Relaxed structures from a DFT study of S on Sb's site in Al2SbAs (P-4m2)

They can include metastable forms and reference structures, such as a clean host or a free molecule. Learned potentials proposed many of the starting structures, and made any amorphous part.

A periodic cell (Al24As12SSb11, charge +1), relaxed in r2SCAN+rVV10:
48
Lattice="-4.1789 -8.3578 -5.9181 4.1789 -8.3578 5.9181 -8.3578 4.1789 5.9181" pbc="T T T"
As -6.249 -6.313 -3.004
Al -2.099 -12.5 -1.619
Al -6.268 -8.365 -1.594
Al -2.104 -8.368 -1.58
Al -6.282 -4.199 -1.638
Al -2.129 -4.212 -1.631
Sb -4.173 -12.525 0.006
Sb -4.194 -8.375 0.029
Sb -8.396 -4.193 -0.011
Sb -4.208 -4.186 -0.005
Sb -0.02 -4.16 -0.017
Al -0.011 -14.721 1.493
Al -0.01 -1.99 1.487
Al -4.195 -10.465 1.635
Al 0.024 -10.448 1.629
Al -8.348 -6.274 1.592
Al -4.172 -6.271 1.599
Al 0.028 -6.268 1.627
Al -8.35 -2.098 1.583
Al -4.19 -2.096 1.593
As -10.475 -6.226 2.9
As -10.478 -2.142 2.905
As -2.062 -2.049 2.902
As -6.309 -10.47 3.01
As -2.079 -10.45 2.964
As -6.264 -6.267 2.96
As -2.071 -6.265 2.958
As -6.274 -2.094 2.958
Al -2.032 -8.355 4.314
Al -6.237 -8.35 4.32
Al -6.264 -4.18 4.318
Al -2.053 -4.157 4.28
Al -6.279 -0.006 4.313
Al -6.379 -12.532 4.406
Al 2.193 -8.352 4.417
Sb -8.343 -8.376 5.903
Sb -4.133 -8.36 5.917
Sb -8.349 -4.181 5.926
Sb -4.149 -4.163 5.885
Sb -4.186 0 5.913
Sb 0.055 -8.338 5.959
Al -4.169 -6.253 7.486
Al -0.029 -6.235 7.546
Al -4.171 -2.092 7.501
As -6.216 -6.245 8.921
As -2.138 -6.24 8.926
As -6.213 -2.103 8.927
S -4.181 -4.175 11.83

A periodic cell (Al24As12SSb11, charge -1), relaxed in r2SCAN+rVV10 with forces of up to 0.16 eV/Å left:
48
Lattice="-4.1789 -8.3578 -5.9181 4.1789 -8.3578 5.9181 -8.3578 4.1789 5.9181" pbc="T T T"
S -4.089 -8.335 -5.312
Al -4.141 -6.344 -4.183
As -6.267 -6.261 -2.898
Al -2.045 -12.571 -1.571
Al -6.28 -8.346 -1.556
Al -2.131 -4.16 -1.558
Al -2.048 -8.349 -1.531
Al -6.431 -4.163 -1.534
Sb -8.721 -4.173 -0.133
Sb -4.143 -12.55 0.039
Sb -4.173 -8.36 0.037
Sb -4.268 -4.17 0.025
Sb -0.017 -4.027 0.019
Al -8.391 -6.2 1.538
Al -8.377 -2.132 1.52
Al -4.198 -10.462 1.648
Al 0.017 -10.516 1.595
Al -4.174 -6.264 1.624
Al 0.016 -6.192 1.59
Al -4.14 -2.027 1.557
Al 0.049 -1.961 1.727
As -6.293 -6.247 2.939
As -6.274 -2.087 2.903
As -6.312 -10.459 2.978
As -2.068 -10.47 2.963
As -10.388 -6.267 3.039
As -2.057 -6.26 2.97
As -10.393 -2.084 3.025
As -2.077 -2.082 2.996
Al 2.784 -8.389 4.138
Al -7.014 -12.587 4.216
Al -6.207 -8.356 4.283
Al -1.88 -8.369 4.323
Al -6.25 -4.157 4.302
Al -6.306 0.01 4.268
Al -2.059 -4.18 4.351
Sb -4.057 -8.375 5.848
Sb 0.384 -8.375 5.763
Sb -8.285 -8.473 5.931
Sb -4.173 -4.168 5.923
Sb -4.229 0.035 5.892
Sb -8.313 -4.167 5.964
Al 0.056 -6.362 7.473
Al -4.169 -6.319 7.472
Al -4.18 -2.04 7.489
As -2.081 -6.307 8.822
As -6.244 -6.327 8.855
As -6.247 -2.058 8.853

A periodic cell (Al48As24SSb23, charge +1), relaxed in r2SCAN+rVV10:
96
Lattice="0 8.3578 11.8363 8.3578 -12.5367 0 8.3578 12.5367 0" pbc="T T T"
Sb 8.351 -4.208 0
Sb 4.123 0.006 0.009
Sb 8.352 0.005 -0.001
Sb 12.584 0.006 0.008
S 16.712 0.003 0.001
Sb 4.175 4.182 0.001
Sb 8.354 4.217 0.009
Sb 12.531 4.18 0.002
Al 8.352 -10.56 1.519
Al 8.352 10.563 1.511
Al 8.354 -6.309 1.596
Al 4.181 -2.087 1.595
Al 8.353 -2.1 1.588
Al 12.525 -2.086 1.595
Al 4.182 2.097 1.601
Al 8.354 2.11 1.601
Al 12.524 2.095 1.601
Al 4.175 6.274 1.59
Al 8.353 6.321 1.603
Al 12.532 6.274 1.591
As 2.061 2.037 2.923
As 14.643 2.039 2.924
As 6.287 10.498 2.914
As 10.416 10.498 2.912
As 6.264 -6.276 2.95
As 10.442 -6.277 2.951
As 6.265 -2.086 2.956
As 10.441 -2.086 2.957
As 6.261 2.101 2.972
As 10.445 2.103 2.973
As 6.262 6.287 2.956
As 10.444 6.287 2.956
Al 6.267 -4.181 4.313
Al 10.438 -4.181 4.313
Al 2.088 -0.009 4.35
Al 6.265 0.002 4.326
Al 10.44 0.003 4.325
Al 2.061 4.16 4.294
Al 6.257 4.201 4.335
Al 10.448 4.202 4.336
Al 14.648 4.162 4.295
Al 6.289 8.386 4.296
Al 10.416 8.387 4.295
Al 14.617 -0.007 4.351
Sb 8.353 -4.173 5.911
Sb 4.189 -0.018 5.94
Sb 8.353 0.003 5.921
Sb 12.516 -0.019 5.939
Sb 4.145 4.186 5.916
Sb 8.352 4.186 5.923
Sb 12.563 4.185 5.915
Sb 4.184 8.378 5.89
Sb 8.354 8.374 5.919
Sb 12.521 8.378 5.89
Sb 8.354 12.537 5.936
Sb 8.356 16.712 5.918
Al 8.351 -6.26 7.501
Al 8.354 -2.089 7.508
Al 4.174 2.092 7.511
Al 8.353 2.093 7.513
Al 12.532 2.092 7.511
Al 4.158 6.301 7.513
Al 8.355 6.279 7.512
Al 12.55 6.3 7.512
Al 4.157 10.422 7.545
Al 8.355 10.449 7.529
Al 12.552 10.423 7.546
Al 8.352 14.631 7.522
As 6.308 -2.116 8.928
As 10.399 -2.115 8.927
As 6.263 2.092 8.875
As 10.442 2.092 8.875
As 2.046 6.303 8.911
As 6.255 6.271 8.873
As 10.453 6.271 8.874
As 14.657 6.304 8.914
As 6.258 10.451 8.889
As 10.451 10.451 8.889
As 6.26 14.633 8.879
As 10.443 14.633 8.877
Al 6.258 0.008 10.242
Al 10.447 0.008 10.241
Al 2.091 4.183 10.236
Al 6.262 4.18 10.239
Al 10.44 4.18 10.24
Al 14.615 4.183 10.237
Al 6.239 8.359 10.237
Al 10.466 8.359 10.238
Al 6.265 12.545 10.248
Al 10.441 12.546 10.247
Al 1.979 8.359 10.326
Al 14.731 8.36 10.329
Sb 8.353 -0.064 11.826
Sb 4.174 4.186 11.835
Sb 12.53 4.187 11.833
Sb 8.354 16.785 11.82

A periodic cell (Al48As24SSb23, charge -1), relaxed in r2SCAN+rVV10:
96
Lattice="0 8.3578 11.8363 8.3578 -12.5367 0 8.3578 12.5367 0" pbc="T T T"
Sb 8.357 -8.498 0.02
Sb 8.357 -4.22 0.001
Sb 8.356 4.224 -0.001
Sb 8.357 8.494 0.013
S 8.38 12.53 0.561
Al 4.147 -2.017 1.525
Al 12.575 -2.023 1.522
Al 4.146 2.009 1.506
Al 12.58 2.007 1.504
Al 8.358 -6.344 1.579
Al 8.361 -2.089 1.573
Al 8.361 2.09 1.564
Al 4.177 6.269 1.579
Al 8.352 6.347 1.58
Al 12.539 6.269 1.58
Al 8.369 -10.573 1.705
Al 8.367 10.561 1.708
As 6.268 -6.275 2.948
As 10.449 -6.271 2.949
As 6.247 -2.072 2.909
As 10.475 -2.074 2.908
As 6.241 2.078 2.893
As 10.48 2.075 2.891
As 10.446 6.274 2.943
As 2.126 2.078 2.981
As 14.603 2.066 2.974
As 6.263 6.275 2.952
As 10.477 10.44 2.992
As 6.246 10.451 2.986
Al 6.268 -4.163 4.294
Al 10.446 -4.162 4.299
Al 6.257 0.011 4.282
Al 10.459 0.009 4.281
Al 2.11 4.177 4.315
Al 6.263 4.162 4.285
Al 10.453 4.16 4.278
Al 14.612 4.168 4.308
Al 10.459 8.344 4.336
Al 6.255 8.353 4.335
Al 2.106 -0.007 4.351
Al 14.609 -0.009 4.361
Sb 8.358 -8.381 5.87
Sb 8.355 -4.167 5.902
Sb 4.199 -0.001 5.93
Sb 8.36 0.025 5.852
Sb 12.512 -0.012 5.937
Sb 4.197 4.178 5.916
Sb 8.36 4.187 5.887
Sb 12.523 4.175 5.904
Sb 12.553 8.35 5.923
Sb 4.162 8.353 5.927
Sb 8.357 8.352 5.917
Sb 8.362 12.508 5.935
Al 8.357 -6.304 7.476
Al 8.358 -2.039 7.476
Al 4.187 2.091 7.522
Al 8.359 2.094 7.483
Al 12.529 2.091 7.517
Al 4.161 6.262 7.534
Al 8.352 6.268 7.518
Al 12.537 6.254 7.518
Al 4.148 10.437 7.544
Al 8.351 10.42 7.543
Al 12.549 10.444 7.527
Al 8.356 14.622 7.5
As 14.638 6.227 8.841
As 6.29 -2.058 8.852
As 10.405 -2.074 8.881
As 6.287 2.095 8.877
As 10.43 2.093 8.877
As 2.057 6.246 8.867
As 6.26 6.272 8.886
As 10.447 6.272 8.88
As 6.25 10.433 8.894
As 10.455 10.432 8.887
As 6.272 14.621 8.875
As 10.439 14.617 8.876
Al 15.319 8.347 10.048
Al 1.338 8.347 10.114
Al 6.279 -0.006 10.227
Al 10.432 -0.006 10.23
Al 2.078 4.181 10.224
Al 6.262 4.181 10.241
Al 10.447 4.181 10.236
Al 14.631 4.181 10.226
Al 6.261 12.532 10.239
Al 10.45 12.529 10.237
Al 6.143 8.351 10.284
Al 10.581 8.35 10.277
Sb 3.844 8.345 11.661
Sb 12.886 8.342 11.658
Sb 4.165 4.189 11.831
Sb 12.541 4.185 11.826
Sb 8.364 8.354 11.789
Sb 4.167 12.529 11.827
Sb 12.546 12.527 11.828

A periodic cell (Al24As12SSb11, charge +1), relaxed in HSE06:
48
Lattice="-4.1789 -8.3578 -5.9181 4.1789 -8.3578 5.9181 -8.3578 4.1789 5.9181" pbc="T T T"
As -6.25 -6.31 -3.002
Al -2.098 -12.505 -1.612
Al -6.268 -8.363 -1.59
Al -2.102 -8.366 -1.577
Al -6.281 -4.198 -1.63
Al -2.126 -4.208 -1.623
Sb -4.171 -12.524 0.005
Sb -4.193 -8.374 0.026
Sb -8.396 -4.192 -0.008
Sb -4.206 -4.188 -0.006
Sb -0.016 -4.16 -0.02
Al -0.011 -14.717 1.495
Al -0.009 -1.998 1.49
Al -4.192 -10.463 1.628
Al 0.02 -10.447 1.621
Al -8.349 -6.274 1.588
Al -4.172 -6.272 1.594
Al 0.024 -6.267 1.62
Al -8.35 -2.096 1.579
Al -4.187 -2.096 1.586
As -10.473 -6.229 2.906
As -10.477 -2.138 2.907
As -2.063 -2.05 2.906
As -6.305 -10.47 3.009
As -2.079 -10.451 2.965
As -6.264 -6.268 2.959
As -2.073 -6.265 2.959
As -6.271 -2.095 2.956
Al -2.039 -8.355 4.318
Al -6.24 -8.349 4.323
Al -6.262 -4.181 4.321
Al -2.054 -4.159 4.289
Al -6.276 -0.007 4.315
Al -6.372 -12.533 4.407
Al 2.188 -8.351 4.416
Sb -8.343 -8.377 5.904
Sb -4.14 -8.358 5.917
Sb -8.348 -4.178 5.924
Sb -4.153 -4.164 5.89
Sb -4.187 -0.001 5.913
Sb 0.05 -8.34 5.954
Al -4.17 -6.254 7.486
Al -0.025 -6.236 7.537
Al -4.171 -2.091 7.499
As -6.22 -6.245 8.919
As -2.134 -6.241 8.924
As -6.217 -2.104 8.924
S -4.18 -4.178 11.83

A periodic cell (Al24As12SSb11, charge -1), relaxed in HSE06 with forces of up to 0.11 eV/Å left:
48
Lattice="-4.1789 -8.3578 -5.9181 4.1789 -8.3578 5.9181 -8.3578 4.1789 5.9181" pbc="T T T"
S -4.106 -8.336 -5.305
Al -4.141 -6.357 -4.172
As -6.277 -6.258 -2.909
Al -2.039 -12.559 -1.559
Al -6.281 -8.346 -1.562
Al -2.118 -4.146 -1.553
Al -2.054 -8.347 -1.539
Al -6.434 -4.17 -1.531
Sb -8.723 -4.177 -0.146
Sb -4.141 -12.549 0.038
Sb -4.174 -8.362 0.031
Sb -4.261 -4.17 0.015
Sb -0.005 -4.027 0.033
Al -8.392 -6.196 1.526
Al -8.379 -2.142 1.51
Al -4.145 -2.019 1.54
Al -4.177 -10.454 1.637
Al 0.015 -10.516 1.588
Al -4.175 -6.258 1.618
Al 0.025 -6.192 1.597
Al 0.033 -1.962 1.733
As -6.298 -6.254 2.939
As -6.275 -2.089 2.901
As -2.064 -10.464 2.975
As -6.297 -10.445 2.964
As -10.393 -6.267 3.033
As -2.058 -6.263 2.973
As -10.386 -2.07 3.031
As -2.096 -2.087 3.002
Al 2.799 -8.38 4.131
Al -7.011 -12.564 4.191
Al -6.219 -8.363 4.293
Al -1.876 -8.37 4.343
Al -6.25 -4.162 4.303
Al -6.311 0.002 4.271
Al -2.065 -4.185 4.36
Sb -4.065 -8.388 5.842
Sb 0.397 -8.365 5.773
Sb -8.29 -8.491 5.945
Sb -4.176 -4.186 5.936
Sb -4.223 0.027 5.89
Sb -8.313 -4.171 5.965
Al 0.04 -6.355 7.468
Al -4.164 -6.339 7.473
Al -4.176 -2.043 7.488
As -6.244 -6.316 8.849
As -2.086 -6.306 8.826
As -6.238 -2.051 8.867

A periodic cell (Al24As12SSb11, net moment 1 μB), relaxed in HSE06:
48
Lattice="-4.1789 -8.3578 -5.9181 4.1789 -8.3578 5.9181 -8.3578 4.1789 5.9181" pbc="T T T"
As -6.236 -6.313 -2.991
Al -2.09 -12.501 -1.609
Al -6.252 -8.364 -1.583
Al -2.092 -8.367 -1.572
Al -6.262 -4.199 -1.624
Al -2.112 -4.211 -1.625
Sb -4.159 -12.523 0.02
Sb -8.354 -8.358 0.003
Sb -4.179 -8.374 0.04
S -12.529 -4.175 0.004
Sb -8.383 -4.193 -0.004
Sb -4.186 -4.188 0.004
Sb -0.006 -4.166 -0.007
Al 0 -14.713 1.508
Al 0.003 -2 1.501
Al -4.182 -10.463 1.649
Al 0.031 -10.446 1.64
Al -8.338 -6.272 1.601
Al -4.161 -6.269 1.61
Al 0.035 -6.267 1.637
Al -8.339 -2.099 1.591
Al -4.174 -2.096 1.599
As -10.464 -6.226 2.914
As -10.466 -2.142 2.916
As -2.048 -2.05 2.914
As -6.301 -10.471 3.024
As -2.068 -10.449 2.98
As -6.255 -6.266 2.97
As -2.062 -6.263 2.972
As -6.261 -2.095 2.964
Al -2.027 -8.353 4.33
Al -6.236 -8.348 4.333
Al -6.253 -4.18 4.33
Al -2.038 -4.156 4.297
Al -6.268 -0.009 4.323
Al -6.374 -12.534 4.422
Al 2.206 -8.35 4.424
Sb -8.338 -8.37 5.918
Sb -4.133 -8.357 5.928
Sb -8.338 -4.179 5.937
Sb -4.141 -4.163 5.901
Sb 0.063 -8.339 5.965
Al -4.161 -6.252 7.503
Al -4.163 -2.09 7.514
Al -0.014 -6.238 7.555
As -6.208 -6.243 8.935
As -2.126 -6.24 8.937
As -6.206 -2.103 8.94

A periodic cell (Al24As12SSb11, charge +1), relaxed in DD-RSH-CAM:
48
Lattice="-4.1789 -8.3578 -5.9181 4.1789 -8.3578 5.9181 -8.3578 4.1789 5.9181" pbc="T T T"
As -6.249 -6.314 -3.003
Al -2.099 -12.5 -1.611
Al -6.269 -8.365 -1.585
Al -2.103 -8.368 -1.572
Al -6.282 -4.2 -1.63
Al -2.129 -4.212 -1.623
Sb -4.173 -12.525 0.004
Sb -4.193 -8.375 0.028
Sb -8.396 -4.193 -0.01
Sb -4.207 -4.186 -0.007
Sb -0.02 -4.16 -0.018
Al -0.012 -14.721 1.485
Al -0.011 -1.991 1.479
Al -4.194 -10.465 1.626
Al 0.023 -10.449 1.621
Al -8.348 -6.274 1.586
Al -4.172 -6.271 1.59
Al 0.027 -6.268 1.619
Al -8.351 -2.098 1.576
Al -4.189 -2.096 1.585
As -10.476 -6.226 2.901
As -10.479 -2.142 2.905
As -2.062 -2.049 2.903
As -6.308 -10.47 3.01
As -2.079 -10.449 2.965
As -6.262 -6.267 2.96
As -2.072 -6.265 2.959
As -6.273 -2.095 2.958
Al -2.032 -8.355 4.323
Al -6.238 -8.35 4.327
Al -6.263 -4.18 4.326
Al -2.052 -4.157 4.288
Al -6.279 -0.006 4.32
Al -6.378 -12.532 4.415
Al 2.194 -8.351 4.425
Sb -8.343 -8.376 5.902
Sb -4.135 -8.36 5.916
Sb -8.348 -4.181 5.926
Sb -4.15 -4.164 5.886
Sb -4.189 0 5.913
Sb 0.055 -8.338 5.957
Al -4.169 -6.253 7.479
Al -0.028 -6.235 7.537
Al -4.172 -2.091 7.493
As -6.217 -6.245 8.922
As -2.137 -6.239 8.926
As -6.214 -2.103 8.928
S -4.18 -4.176 11.829

A periodic cell (Al24As12SSb11, charge -1), relaxed in DD-RSH-CAM:
48
Lattice="-4.1789 -8.3578 -5.9181 4.1789 -8.3578 5.9181 -8.3578 4.1789 5.9181" pbc="T T T"
S -4.108 -8.336 -5.314
Al -4.141 -6.364 -4.176
As -6.277 -6.259 -2.911
Al -2.039 -12.558 -1.56
Al -6.281 -8.346 -1.563
Al -2.121 -4.147 -1.553
Al -2.053 -8.348 -1.539
Al -6.436 -4.171 -1.533
Sb -8.727 -4.177 -0.149
Sb -4.14 -12.549 0.038
Sb -4.174 -8.363 0.032
Sb -4.264 -4.17 0.015
Sb -0.006 -4.024 0.033
Al -8.392 -6.195 1.526
Al -8.38 -2.141 1.51
Al -4.145 -2.018 1.54
Al -4.178 -10.455 1.639
Al 0.015 -10.518 1.59
Al -4.175 -6.259 1.619
Al 0.026 -6.19 1.598
Al 0.033 -1.955 1.729
As -6.298 -6.254 2.939
As -6.275 -2.089 2.9
As -2.063 -10.464 2.976
As -6.297 -10.448 2.967
As -10.393 -6.266 3.032
As -2.058 -6.263 2.973
As -10.387 -2.071 3.03
As -2.095 -2.085 3
Al 2.799 -8.38 4.137
Al -7.008 -12.565 4.196
Al -6.218 -8.362 4.292
Al -1.872 -8.369 4.342
Al -6.25 -4.162 4.302
Al -6.313 0.001 4.27
Al -2.064 -4.184 4.358
Sb -4.062 -8.387 5.842
Sb 0.401 -8.365 5.772
Sb -8.288 -8.493 5.945
Sb -4.175 -4.185 5.937
Sb -4.225 0.026 5.89
Sb -8.312 -4.171 5.966
Al 0.04 -6.356 7.469
Al -4.165 -6.339 7.474
Al -4.176 -2.043 7.49
As -2.085 -6.304 8.829
As -6.244 -6.314 8.852
As -6.238 -2.053 8.87

A periodic cell (Al24As12SSb11, net moment 1 μB), relaxed in DD-RSH-CAM:
48
Lattice="-4.1789 -8.3578 -5.9181 4.1789 -8.3578 5.9181 -8.3578 4.1789 5.9181" pbc="T T T"
As -6.233 -6.313 -2.993
Al -2.093 -12.495 -1.607
Al -6.253 -8.363 -1.577
Al -2.095 -8.367 -1.567
Al -6.263 -4.2 -1.623
Al -2.117 -4.215 -1.624
Sb -4.161 -12.524 0.02
Sb -8.356 -8.36 0.005
Sb -4.181 -8.379 0.044
S -12.528 -4.176 0.005
Sb -8.384 -4.193 -0.01
Sb -4.19 -4.186 0.005
Sb -0.01 -4.168 -0.01
Al -0.001 -14.715 1.498
Al 0.002 -1.999 1.492
Al -4.186 -10.466 1.65
Al 0.034 -10.447 1.638
Al -8.337 -6.271 1.596
Al -4.161 -6.271 1.606
Al 0.038 -6.267 1.636
Al -8.338 -2.104 1.587
Al -4.174 -2.093 1.595
As -10.466 -6.223 2.91
As -10.468 -2.144 2.913
As -2.046 -2.046 2.913
As -6.303 -10.469 3.03
As -2.067 -10.448 2.978
As -6.255 -6.266 2.97
As -2.061 -6.265 2.971
As -6.261 -2.097 2.965
Al -2.024 -8.354 4.334
Al -6.23 -8.346 4.34
Al -6.255 -4.18 4.336
Al -2.036 -4.155 4.295
Al -6.267 -0.011 4.327
Al -6.382 -12.533 4.432
Al 2.22 -8.347 4.43
Sb -8.339 -8.368 5.914
Sb -4.126 -8.359 5.933
Sb -8.341 -4.179 5.941
Sb -4.138 -4.163 5.893
Sb 0.069 -8.334 5.963
Al -4.16 -6.249 7.496
Al -4.163 -2.094 7.51
Al -0.018 -6.236 7.556
As -6.204 -6.242 8.939
As -2.131 -6.241 8.942
As -6.204 -2.1 8.945
